Simulation summary

Cd2GeSe4 (space group I-4), phosphorus substituting for selenium, on 1 of 20 sublattice sites by GGA-PBEsol → net spin moment of the cell 1 μB, largest spin moment on one atom 0.326 μB
MgZn3S4 (space group P3m1), phosphorus substituting for sulfur (site 7 of 8), on 1 of 24 sublattice sites by r²SCAN → net spin moment of the cell 1 μB, largest spin moment on one atom 0.462 μB
LaZnF5 (space group C2/c), neutral vacant lanthanum site, 28-atom simulation cell by r²SCAN → net spin moment of the cell 3 μB, largest spin moment on one atom 0.355 μB
monoclinic HfO2, magnesium substituting for hafnium, 25% Mg substitution by mBJ → net spin moment of the cell 2 μB, largest spin moment on one atom 0.757 μB